Computed values

1. cubic Cd₄TeS₃ in P4̄3m: r²SCAN+rVV10, with faces that a learned potential relaxed and DFT didn't energy of formation of a 5 nm nanocrystal based on surface slabs optimised with an ML potential instead of DFT -0.578 eV atom⁻¹
2. cubic MgPtBi in F4̄3m: DFT (PBE) cell volume per atom 23 A^3/atom
3. rhombohedral Hf₆CCl₁₂ in R3̄: r²SCAN+rVV10 mass per unit volume 6.04 g/cm^3, formation energy with respect to competing phases 94 meV per atom, atomisation energy per atom 5.24 eV atom⁻¹
4. orthorhombic Li₂BaO₂ in Pnma: r2SCAN meta-GGA modulus of rigidity 32 GPa, E-modulus 85 GPa